## ordered In0.5Al0.5As0.5Sb0.5 [No. 156], In_Al⁰, 36-atom cell, μi = μi(pure element)
DFT (PBEsol) results
formation energy: 0.30 eV

## Br2Cl2Re [No. 71], Br_i⁰, 30 atoms per supercell
r²SCAN+D3(BJ) results
largest shift of a host atom: 1.580 Å